compound, space group, case, functional, remark, result
sinoite (disilicon dinitride oxide), -, "substitutional phosphorus impurity at the silicon site complexed with interstitial hydrogen, charge -1, spin 1/2, about C1 symmetry, nucleus: H with 1 N at 1.03 Å, part of the defect, 2.75 Å from the atom with the most spin", r²SCAN on HSE06 geometries, this charge is never the stable one, isotropic ¹H hyperfine coupling a -0.04 MHz; axial ¹H hyperfine coupling b (A∥ = a + 2b) 2.41 MHz; net spin on the atom (in its Voronoi cell) 0.002 electrons
o-hafnium oxide, "Pca2₁, No. 29", "interstitial hydrogen complexed with interstitial hydrogen, charge +1, spin 1/2, about C1 symmetry, nucleus: H with 1 O at 1.04 Å and 2 Hf at 2.30 to 2.50 Å, part of the defect and with the most spin", PBEsol on HSE06 geometries, this charge is never the stable one; the electron may be partly the host's own, isotropic ¹H hyperfine coupling a 57.5 MHz; axial ¹H hyperfine coupling b (A∥ = a + 2b) 18.0 MHz; net spin on the atom (in its Voronoi cell) 0.247 electrons
α-alumina, -, "interstitial hydrogen complexed with an oxygen self-interstitial, charge 0, spin 1/2, about C1 symmetry, nucleus: H with 1 O at 1.00 Å, part of the defect, 2.29 Å from the atom with the most spin", r²SCAN on HSE06 geometries, this charge is never the stable one, isotropic ¹H hyperfine coupling a -21.2 MHz; axial ¹H hyperfine coupling b (A∥ = a + 2b) 18.7 MHz; net spin on the atom (in its Voronoi cell) 0.011 electrons
β-silicon nitride, "P6₃/m, No. 176", "substitutional carbon impurity at the nitrogen site complexed with interstitial hydrogen, charge -1, spin 1/2, on the N site with 3 Si at a mean 1.74 Å, about Cs symmetry, nucleus: H with 1 C at 1.11 Å, part of the defect, 4.66 Å from the atom with the most spin", HSE06, this charge is never the stable one, isotropic ¹H hyperfine coupling a 14.9 MHz; axial ¹H hyperfine coupling b (A∥ = a + 2b) 0.85 MHz; net spin on the atom (in its Voronoi cell) 0.009 electrons; net s spin on the atom (in its PAW sphere) 0.004 electrons